{"formula": "zhangpeishanite (BaFCl)", "case": "uniaxially strained by -0.5% along [110]", "xc": "PBE", "electron band mass [m₀]": 0.57}
{"formula": "ordered PdTe0.5Se1.5", "sg": "P2_1, No. 4", "case": "-2.25% (010) biaxial strain", "xc": "PBEsol", "mean atomic volume [Å³ per atom]": 20.2}
{"formula": "Ti3Cu2Ru", "sg": "Pmmn, No. 59", "xc": "PW91", "mean atomic volume [Å³ per atom]": 14.7}
{"formula": "NiMo2", "sg": "Fm-3m, No. 225", "xc": "PBEsol", "near-Fermi-level density of states (DOS, window half-width ≈ 0.2 eV) [states/eV per atom]": 1.293}